| formula | space group | case | method | remark | surface energy [J/m²] |
|---|---|---|---|---|---|
| (11-20)-oriented KBiScOsO6 surface | R3 | - | r2SCAN | - | 1.02 |
| sulvanite-type Cu3TaSe4 | P-43m | (100) surface | r2SCAN+rVV10 | may be polar | 0.78 |
| Ba4BiFe5O13 (barium bismuth iron oxide) | P63mc | (10-14)-oriented surface | r2SCAN | may be polar | 0.78 |
| NaSb (sodium antimonide) | P21/c | (001)-oriented surface | r2SCAN+rVV10 | - | 0.31 |
| NaPbSmO4 | P4122 | (110) surface | r2SCAN | - | 0.82 |
| LiAgFe2Te4 (lithium silver iron telluride) | I-4 | (100)-oriented surface | r2SCAN+rVV10 | - | 0.50 |
| Sc-Ti-Co-Pd compound ScTi4Co3Pd12 | R3m | (0001)-oriented surface | r2SCAN | - | 1.64 |
| MgNb2O6 (magnesium niobate) | P3 | (01-12)-oriented surface | r2SCAN | - | 1.00 |
| (001)-oriented PoTeSe surface | Pmn21 | - | r2SCAN+rVV10 | - | 0.17 |
| MgPo (magnesium polonide) | F-43m | (331)-oriented surface | r2SCAN+rVV10 | may be polar | 0.52 |
| CuN3 (copper(I) azide) | I41/amd | (310)-oriented surface | r2SCAN+rVV10 | perhaps lowered by a distortion | 0.16 |
| Fe7CoRh6 | R-3 | (3-2-12) surface | r2SCAN | - | 2.22 |
| MnFeAs (manganese iron arsenide) | Cmc21 | (112)-oriented surface | r2SCAN | - | 0.90 |
| LiBC2O6 | C2 | (010) surface | r2SCAN | - | 0.67 |
| (100)-oriented Fr3RaPt2PbSb3 surface | Pm | - | r2SCAN+rVV10 | may be polar | 0.34 |
| Cr2FeP3 | P21/c | (112) surface | r2SCAN | - | 1.49 |
| Ba-Cd-In-Bi compound BaCdInBi2 | R-3m | (10-14)-oriented surface | r2SCAN | - | 0.35 |
| ZrTiVMn3 | P63mc | (20-23) surface, no spin | PBEsol | - | 2.98 |
| (10-11)-oriented Zr8CoNi5Pd3Pb8 surface | R3m | - | PBEsol | - | 1.58 |
| La3Pt2Au3Bi | P-62m | (11-21) surface, another cut | PBEsol | - | 0.90 |
| Ca2TiO4 (calcium titanium oxide) | Pbam | (111)-oriented surface | r2SCAN | - | 0.89 |
| CuFeSe2 (copper iron selenide) | I-42d | (100)-oriented surface | r2SCAN | may be polar | 0.61 |
| (11-20)-oriented Ba3LaGaIr2O12 surface | R3m | - | r2SCAN | - | 1.19 |
| LiMnP (lithium manganese phosphide) | Pnma | (010)-oriented surface | r2SCAN | - | 0.87 |
| Tl2WO6 | P321 | (11-20) surface | r2SCAN | - | 0.80 |
| Cr3TeSe2 | P63/mmc | (10-12) surface | r2SCAN+rVV10 | - | 0.72 |
| (001)-oriented KGa2SbSe2 surface | P-4m2 | - | r2SCAN+rVV10 | may be polar | 0.86 |
| Ba3SiO | Pnma | (100) surface | r2SCAN | - | 0.47 |
| V-Tc-Mn-Ru compound V3Tc3MnRu | R-3m | (41-50)-oriented surface | r2SCAN+rVV10 | - | 3.51 |
| FeSc2AlO6 (iron scandium aluminum oxide) | P-6m2 | (0001)-oriented surface | r2SCAN+U | may be polar | 1.53 |
| (100)-oriented defect chalcopyrite mercury gallium selenide surface | I-4 | - | r2SCAN+rVV10 | - | 0.55 |
| (010)-oriented MgV3Si2O8 surface | Cmcm | - | r2SCAN+U | may be polar | 1.66 |